Simulation summary

Calculations on tricarbonyl(trimethylenemethane)ruthenium adsorbed on a full inhibitor layer of methanethiol (bound by MeSH → CH3S* + ½ H2; 6.2 per nm²) on pristine (100) surface of TiN (1.78 nm² cell) with r2SCAN+rVV10 yield a d_min(H_molecule–S_inhibitor) of 2.86 Å, a Δz of the precursor's Ru from the undisturbed layer's top heavy atom, positive above it of 3.0 Å and a net charge of the adsorbed molecule by Bader charge analysis of -0.01 e.
Calculations on the reaction SiHOCH3* → SiOCH3* + H* on Si-terminated NbSi2(10-12) with r2SCAN+rVV10//rev-vdW-DF2 (remark: the same calculation in rev-vdW-DF2 missed its lab check; the surface itself rearranges) yield an activation barrier relative to the adsorbed reactant of 0.06 eV.
With DFT-r2SCAN, we obtain for Al at the coincidence interface of Mo(110) with bcc Ta(110) (one solute atom per 0.63 nm², matched at 9:8 surface cells, rotated by 19.5°, Ta strained by 1.1% and 1.1%) (remark: this method missed its lab check; an idealized interface, with no sites tried inside the Ta; an atom of the conductor has entered the other material) a Rice-Wang ΔW_sep per solute, solute retained on the cleaved Ta surface (< 0 embrittling) of -0.68 eV and a change in work of separation per unit area (solute on the Ta fracture surface) of -0.17 J/m2.
With r2SCAN+rVV10, we obtain for a C atom (bonded to 3 H and N; one of 2 alike) of intact adsorbed HNMe2 on amorphous Al2O3 with 7.2 OH groups/nm² (coverage 0.90 per nm²) (remark: one small patch, and a learned potential made the glass; the surface is metastable, as it has a lower form) a d_C-H of 1.09 Å, a d_C-N of 1.48 Å and a vertical offset Δz from the highest non-H atom of the pre-adsorption surface of 0.5 Å.
Calculations on CF3CHFCHF2⁺ → F⁺ + CF3CHFCHF in the gas phase (parent molecule: 1,1,1,2,3,3-hexafluoropropane) with ωB97M-V//ωB97X-D3(BJ) (remark: not checked against measurements) yield a reaction energy for dissociation at 0 K of 10.68 eV.
With ωB97X-D3(BJ), we obtain for the transition state of the gas-phase reaction CH3CH2SH + Si(NH2)(OSiH3)3 → NH3 + Si(OSiH3)3(SCH2CH3) (singlet path; second reactant: a molecular model of an amino group on oxide; surface modeled: silicon oxynitride) a r_H–S (breaking bond) of 2.04 Å, a Mayer bond order of the breaking H–S bond of 0.25, a r_Si–N (breaking bond) of 1.85 Å, a Mayer bond order of the breaking Si–N bond of 0.86, an incipient H–N bond distance of 1.07 Å and a BO_Mayer(H–N) of the forming bond of 0.79.
With HSE06 on r2SCAN+rVV10 geometries, we obtain for wurtzite GaN with Sc on 33.3% of the cation sites ((0001) film at 0% biaxial strain, one quasi-random Ga32Sc16N48 cell, lowest unconstrained path found for polarization reversal in 48 formula units) (remark: not checked against measurements) an energy barrier to polarisation reversal, ΔEb of 81.8 meV per formula unit.
With r2SCAN+rVV10, we obtain for a single C atom adsorbed on W(110) an adatom–W bond length (shortest) at the most stable site of 1.99 Å, a height above the topmost atom of the clean surface at the most stable adsorption site of 0.44 Å, a Bader charge at the preferred adsorption site of -1.54 e and an abs(ms) of the adatom from Hirshfeld partitioning, lowest-energy adsorption site of 0.00 μ_B.
Calculations on the reaction N-H* + ZnEt2 → N-ZnEt* + C2H6 (first ligand exchange) on β-Si3N4(0001) substrate with reactive-site densities of 6.0 NH2/nm² and 6.0 NH/nm² (1.50 nm² cell) with ωB97M-V//r2SCAN+rVV10 (remark: r2SCAN+rVV10 missed its lab check on barriers) yield a transition-state energy relative to the adsorbed state of 1.46 eV, a saddle-point energy relative to the separated reactants of 0.70 eV, an Ea,rev (from adsorbed products) of 1.93 eV and a ΔE‡_overall, largest rise from any state to a subsequent one, desorption step included of 1.46 eV.
Calculations on the reaction Hf* + F* + Ga(NMe2)3(g) → Hf(NMe2)* + GaF(NMe2)2(g) at a top Hf atom (originally bonded to 6 F) on amorphous HfF4 (1.39 nm² cell) with r2SCAN+rVV10 (remark: not checked against measurements; one site of one small amorphous model) yield a ΔE_uptake of the ligand of 0.04 eV.
Calculations on the boundary of a (40-43) twin in WC (structure type WC) with DFT-r2SCAN (remark: not checked against measurements) yield a work of separation of 4.36 J/m2.
With DFT-r2SCAN, we obtain for an O atom (bonded to 1 In and 3 Ga; to 1 In and 2 Ga without the defect; 3.03 Å from the defect) at an O vacancy holding one H (charge -1; as H on metal; the missing O was bonded to 3 Ga; nearest metals Ga at 1.8 Å, Ga at 2.2 Å, Ga at 2.4 Å, Ga at 2.8 Å and Zn at 3.2 Å) in amorphous phase of In-Ga-Zn-O with 1:4:1 cation stoichiometry (remark: not checked against measurements; a learned potential made the glass; it may ionize in a larger cell; metals trap two of the electrons, and in HSE06 such forms are almost never as stable as charge +1; without the cell's charged background, about 0.2 eV higher per unit of positive charge; with the core hole its sign may differ) an initial-state O 1s core-level binding energy shift relative to the O average in the defect-free film of -0.25 eV and an O 1s BE shift (initial state only, same atom, defective minus pristine) of 0.11 eV.
With r2SCAN+rVV10, we obtain for the reaction Si-Si + NH3 → Si-NH2 + H-Si of one molecule with one Si-Si bond in hydrogenated amorphous silicon-carbon alloy (a-SiC:H) with 42 at.% H (model composition Si40C44H60) (at one 2.21 Å bond picked as typical, with the attacked Si bonded to 1 H, 2 C and 1 Si, and the leaving Si to 3 C and 1 Si at angles of 88°, 100° and 115° to the bond, in the product) (remark: the glass is a bond-switching model; other bonds change too; the attacked bond doesn't fully break) a distance d between the Si at the site of attack and the leaving Si of 2.71 Å, a Si···N separation of the attacked centre and the guest molecule's N of 1.72 Å, a N–H distance (N from the molecule, H the transferred atom) of 5.33 Å and a Si···H distance (leaving atom to transferred atom) of 1.47 Å.
Calculations on the reaction Al* + 3 F* + Sn(acac)2(g) → AlF2(acac)(g) + SnF(acac)(g) at the added Al atom (originally bonded to 5 F) on α-AlF3(01-12) with a single AlF3 ad-unit (1.92 nm² cell) with r2SCAN+rVV10 (remark: this method missed its lab check on which materials etch) yield an energy of the overall reaction per atom removed of 2.09 eV.
Calculations on anatase TiO2 with 3 Ge for Ti in 8 formula units (one quasi-random cell, stress-free) with HSE06 on r2SCAN+rVV10 geometries (remark: the same calculation in r2SCAN+rVV10 missed its lab check; these methods wrongly put other TiO2 phases below rutile) yield an energy relative to rutile of -3.1 meV per formula unit.
With r2SCAN on HSE06 geometries, we obtain for aluminum replacing tin (Al_{Sn}) in tetragonal rutile SnO2 (charge +1, spin 1, about C1 symmetry, nucleus: Sn with 6 O at 2.03 to 2.23 Å, 2.23 Å from the atom with the most spin) (remark: the isotropic part lacks core polarization) a Fermi contact term of the ¹¹⁹Sn hyperfine interaction of 62.6 MHz and an anisotropic ¹¹⁹Sn hyperfine coupling constant b (A∥ = a + 2b) of 2.78 MHz.
Calculations on manganese replacing germanium (Mn_{Ge}) in zinc-blende GeSi (ordered model, neutral, 3 unpaired electrons, 1e20 defects/cm³, 300 K, relaxation-time approximation) with PBEsol (partly with r2SCAN force constants) + T-matrix and Boltzmann transport (remark: the same calculation in r2SCAN missed its lab check; leaves out scattering by the defect's spin or reorientation; rough, as its electronic state depends on the k-points; the real, disordered material conducts heat much less well) yield a frequency below which phonons contribute 50% of κL of 2.8 THz and a MFP at the 50% point of the phonon thermal conductivity accumulation function of 88 nm.
With harmonic transition-state theory on r2SCAN+rVV10//rev-vdW-DF2, we obtain for the step in which adsorbed Ta(CH3)3Cl2 and adsorbed AlCl2 react to give adsorbed Ta(CH3)3Cl and adsorbed AlCl3 on Al-terminated Al3Ta(110) (remark: the same calculation in rev-vdW-DF2 missed its lab check on barriers; the barrier may be too low, as DFT didn't follow the whole path; no saddle, as the path falls straight to the products) a log10 kb (s⁻¹ per site, unit coverages) at 300 °C of -10.0.
With HSE06-D3//r2SCAN+rVV10, we obtain for SiH2Cl2 adsorbed on the clean La2O3(0001) surface of the hexagonal phase (coverage 0.83 per nm², intact) (remark: not checked against measurements; at best metastable, as a reacted form is lower in r2SCAN+rVV10) an adsorption energy E_ads (negative = exothermic) of -1.68 eV.
Calculations on the reaction O-[C3H9Si]* + Hf(NMe2)4 → O-Hf(NMe2)3* + [C3H9Si]NMe2 (Hf(NMe2)4 = tetrakis(dimethylamido)hafnium) at a full inhibitor layer of chlorotrimethylsilane (bound by SiMe3Cl + H* → SiC3H9* + HCl; 2.5 per nm²), less one molecule per cell, on amorphous HfO2 with 6.7 OH/nm² (1.19 nm² cell, gas at 10 Pa) with transition-state theory on HSE06-D3(BJ)//r2SCAN+rVV10 (remark: not checked against measurements; from a constrained structure, not a true saddle; one patch of a glass that a learned potential made; other bonds change too; with estimated vibrations) yield a log k (base 10, k in s⁻¹) for the surface reaction from the adsorbed state at 250 °C of -3.9.
Calculations on MgAlSi (Pnma) with PBEsol + Boltzmann transport (remark: the same calculation in r2SCAN missed its lab check) yield a phonon-limited electrical resistivity along a at 373 K of 37.2 micro-ohm cm, a ρb(373 K), phonon-limited of 9.65 micro-ohm cm, a c-axis phonon-limited resistivity at 373 K of 12.9 micro-ohm cm and an orientationally averaged phonon-limited resistivity at 373 K of 14.4 micro-ohm cm.
With RPBE//r2SCAN+rVV10, we obtain for the etch step HF(g) → F (on 1 Ti) + H (on 1 C) (HF breaking its H-F bond) on unpassivated TiC(100) surface (1.21 nm² cell) (remark: not checked against measurements) a ΔE‡ relative to the adsorbed state of 0.07 eV, a transition-state energy vs. reactants at infinite separation of -0.08 eV and an Eb,rev of 0.66 eV.
With DFT-r2SCAN, we obtain for an O atom (bonded to 4 In at 2.07 to 2.47 Å) in non-crystalline In2O3 (defect-free, quenched sample 1) (remark: such values missed their lab check; a learned potential made the glass) a ¹⁷O QCC (C_Q) of 5.56 MHz and an asymmetry parameter of the nuclear quadrupole interaction of 0.45.
With optB88-vdW//r2SCAN+rVV10, we obtain for an inhibitor layer of (dimethylamino)trimethylsilane (bound by SiMe3(NMe2) → SiC3H9* + C2H6N*) on (110)-oriented Mo with a (2×1) superstructure of O in threefold hollows (one O per two surface Mo atoms) (1.82 nm² cell) (remark: r2SCAN+rVV10 missed its lab check on layers' densities and losses; sensitive to the site) a θ_sat, until sites run out or further molecules gain over 0.6 eV less than the first of 1.1 molecules per nm².